Computed values

amorphous In-Ga-Zn oxide (In:Ga:Zn = 10:1:1), Ga atom (bonded to 5 O at 1.84 to 2.21 Å), defect-free, quenched sample 7 | LAK on r2SCAN geometries (remark: such values missed their lab check; a learned potential made the glass) | quadrupole coupling C_Q of ⁷¹Ga 19.6 MHz
bare α-quartz SiO2(0001), closed by siloxane bridges, etch step (*O)4Si + HF(g) → (*O)3SiF + *OH (HF breaking the Si-O back bond), surface area of 1.44 nm² per cell | ωB97M-V//r2SCAN+rVV10 (remark: not checked against measurements) | reaction energy (from the separated reactants to the product, at the best site found) -1.06 eV
pristine NiSi(010) in the Pnma setting with b as the smallest lattice parameter, Cl atom (bonded to Ga) of intact adsorbed GaCl3, at a coverage of 0.89/nm² | r2SCAN ΔSCF on r2SCAN+rVV10 geometries (remark: its lab check passed, but had no case like this; the thin slab distorts; the surface is metastable, as it has a lower form; partly dissociated, with a bond stretched by over 18%; at best metastable, as a reacted form is lower; a charge-transfer final state, so the main line may lie higher) | core-level Cl 2p3/2 binding energy (from the Fermi level, calibrated to one measured line) 198.51 eV
(001) facet of monoclinic HfO2 hydroxylated to 7.6 bridging OH sites per nm², band of the bend of OH bonded to two Hf (the 2nd highest in wavenumber of 5 such; 4 modes per cell) at the reacting site before the step O-H* + HfCl4 → O-HfCl3* + HCl, in-plane cell area of 1.1 nm² | r2SCAN+rVV10 (remark: not checked against measurements) | infrared intensity (per cell, field normal to the surface) 62 km/mol
Y-doped GaAs (F-43m, 6.25% of Ga sites substituted, 1.4×10²¹ cm⁻³), neutral dopant in a -43m configuration, repeated periodically, cell clamped at the dopant-free r2SCAN lattice | DFT (r2SCAN) (remark: not checked against measurements) | mean nearest-neighbor distance of Y 2.706 Å | displacement of Y from the lattice site 0.00 Å | mean nearest-neighbor distance of the replaced atom in the undoped host 2.454 Å
cubic cadmium telluride, defect pair of As at the Te position and a vacant Te site, charge +1, atom: Cd with 1 As at 2.54 Å and 2 Te at 2.81 Å, 2.5 Å from the defect | PBEsol ΔSCF on r2SCAN geometries (remark: such values missed their lab check, which had only other elements) | core-level Cd 3d binding-energy shift (relative to the perfect crystal) 0.27 eV
wurtzite zinc oxide [P63mc, No. 186], defect pair of N at the O position and S at the O position, charge -1, C1 symmetry, local vibrational mode: the 3rd highest of 4 | RPBE at r2SCAN's lattice (remark: its lab check passed, but had no case like this) | harmonic wavenumber 628 cm-1
β-Si3N4(0001) with 6.0 NH2 and 6.0 NH per nm², band of the twist of NH2 bonded to Hf and Si (one mode per cell) at the reacting site after the step N-H* + Hf(NEtMe)4 → N-Hf(NEtMe)3* + HNEtMe, 1.5 nm² cell | rev-vdW-DF2 (remark: not checked against measurements; the product may have lower forms) | infrared intensity (per cell, field normal to the surface) 1.0 km/mol
amorphous oxide with a metal composition of In:Ga:Zn = 1:4:1, Ga atom (bonded to 4 O at 1.81 to 1.89 Å) (the 4th highest in coupling of 4 such), pristine, quenched model 3 | r2SCAN with semicore states (remark: such values missed their lab check; a learned potential made the glass; the sign means little, as η is near 1) | quadrupole coupling C_Q of ⁷¹Ga -17.7 MHz
a single Zr adatom on TiN(111), with a full layer of O in the places of the next N | transition-state theory on r2SCAN+rVV10 (remark: this method missed its lab check on barriers; an idealized termination) | rate per path of hopping in the easiest direction (25 °C) 1.6e-07 s⁻¹ | rate per path of hopping in the easiest direction (100 °C) 0.0013 s⁻¹ | rate per path of hopping in the easiest direction (250 °C) 40 s⁻¹ | rate per path of hopping in the easiest direction (400 °C) 12000 s⁻¹
trinickel silicide [Pm-3m, No. 221], L1_2 structure, uniaxial tension along [111], all other stress components relaxed | DFT (r2SCAN) (remark: not checked against measurements; approximate; only a few wavevectors were tested) | true stress at the first instability (by a soft phonon) 22.3 GPa | engineering tensile strain at the first instability 7.8 %
wurtzite aluminum nitride, defect pair of Be at the Al position and Ca at the Al position, lowest formation energy configuration for each q | hybrid DFT (HSE06) (remark: not checked against measurements) | change in formation energy at a hydrostatic volume change of -1.5% (charge 0) 116 meV | change in formation energy at a hydrostatic volume change of +1.5% (charge 0) -130 meV | change in formation energy at -2% biaxial strain in the (001) plane (charge 0) 115 meV | change in formation energy at +2% biaxial strain in the (001) plane (charge 0) -275 meV | change in formation energy at -1% strain under uniaxial stress along [100] in the most favourable orientation (charge 0) -70 meV | change in formation energy at +1% strain under uniaxial stress along [100] in the most favourable orientation (charge 0) -110 meV
hexagonal La2O3 [P-3m1], Hf on La's site next to interstitial H, charge -1, spin 1/2, about Cs symmetry, nucleus: O with 4 La at 2.32 to 2.41 Å, 2.41 Å from the atom with the most spin, mean of 2 alike | PBEsol on HSE06 geometries (remark: a lower, rearranged state exists; the cell is far too small for this state) | isotropic ¹⁷O hyperfine coupling a -0.31 MHz | axial ¹⁷O hyperfine coupling b (A∥ = a + 2b) -3.31 MHz | quadrupole coupling eQVzz/h of ¹⁷O 0.84 MHz | net spin on the atom (in its Voronoi cell) 0.068 electrons
amorphous In-Ga-Zn oxide (In:Ga:Zn = 1:2:1), O atom (bonded to 2 Ga and 2 Zn at 1.93 to 2.15 Å), defect-free, quenched sample 7 | r2SCAN with semicore states (remark: such values missed their lab check; a learned potential made the glass) | quadrupole coupling C_Q of ¹⁷O -4.21 MHz
CH3OH* → CH2OH* + H* on Cp-precovered Ir(111) (1.9 Cp/nm²), in-plane cell area 1.61 nm² | RPBE//rev-vdW-DF2 (remark: not checked against measurements; the layer has a lower arrangement that the search missed) | reaction energy (each species adsorbed separately) 0.25 eV
initially adsorbate-free Ru(0001) slab with Cl added at an areal density of 15.9 nm⁻², recoil ejection of Cl from the surface, outermost Cl coordinated to 1 Ru of the surface, kicked straight out along the normal, lateral cell area 0.76 nm², 0 K | DFT (r2SCAN) | length of its Cl-Ru bond to the surface (before the kick) 2.24 Å | Bader charge of the kicked Cl (before the kick) -0.32 e | mean Bader charge of the Ru bonded to it (before the kick) 1.23 e